Computed values

formula, space group, case, method, calculated bandgap [eV]
ordered AlP0.5As0.25Sb0.25, No. 156, -, r²SCAN, 0.84
V3Mo2, No. 139, -, PBEsol+DMFT, 0.00
ordered Sc0.5Ga0.5N, No. 166, P = 5 GPa, LDA, 1.27
ordered Sc2P0.5As0.5Bi, No. 10, sheared by +3.6% between the [010] and [001] axes, r²SCAN, 0.00